1. Si<sub>2</sub>CN<sub>4</sub>(100) [Aea2] on top of barium sulfide (100) [Fm-3m]: r2SCAN+rVV10 with HSE06 band edges valence band offset (film relative to the substrate) -1.18 eV, conduction band offset (film relative to the substrate) 1.53 eV
2. tantalum disilicide (0001) [P6<sub>4</sub>22] contact on barium magnesium fluoride (010) [Cmc2<sub>1</sub>], fit 2: r2SCAN+rVV10 with HSE06 band edges (remark: this method failed a lab check: a barrier's change between two metals on one substrate) Schottky barrier Φ<sub>n</sub> 2.17 eV, Schottky barrier Φ<sub>p</sub> 7.29 eV